SG4 predicts that monoclinic Pb3 Se4 Sn3 Te2 (Cm) (remark: doubtful: it includes the strain energy of another functional's geometry) has an alloy formation enthalpy from the P3̄m1 parent compounds PbSnTe₂ and PbSnSe₂ of 15.72 meV/atom.
DFT (PBEsol) predicts that monoclinic Pb3 Se5 Sn3 Te1 (Cm) has an alloy formation enthalpy from the P3̄m1 parent compounds PbSnTe₂ and PbSnSe₂ of 4.943 meV/atom.